Simulation summary

With r²SCAN + T-matrix and Boltzmann transport, we obtain for Ag on Ga's site in ZnInGaO4 (space group R3m) (ordered model, neutral, 1e20 defects/cm³) (remark: this method missed its lab check; the real, disordered material conducts heat much less well) an average inverse relaxation time for phonon-defect scattering at 0.5 THz (force-constant change ΔK only) of 0.023 ns⁻¹, an average inverse relaxation time for phonon-defect scattering at 1 THz (force-constant change ΔK only) of 0.34 ns⁻¹, an average inverse relaxation time for phonon-defect scattering at 1.5 THz (force-constant change ΔK only) of 2.0 ns⁻¹, an average inverse relaxation time for phonon-defect scattering at 2 THz (force-constant change ΔK only) of 14 ns⁻¹, an average inverse relaxation time for phonon-defect scattering at 3 THz (force-constant change ΔK only) of 60 ns⁻¹ and an average inverse relaxation time for phonon-defect scattering at 4 THz (force-constant change ΔK only) of 51 ns⁻¹.